Calculated properties

Q: What does RPBE on r2SCAN+rVV10 geometries give for the Mo/o-Hf$_{0.5}$Zr$_{0.5}$O$_{2}$/Mo stack in short circuit ((001)-oriented Pca2_1 film, (110)-oriented metal) (8 cation monolayers of ordered alloy, misfit taken up by straining the bcc Mo, abrupt interfaces, no domain walls, 1/6 ML of O added at the top interface (ML = one per outermost cation), downward polarization referred to cubic fluorite) (remark: not checked against measurements)?
A: The internal electric field along the film normal (positive along the polarization) is 1.2 MV/cm.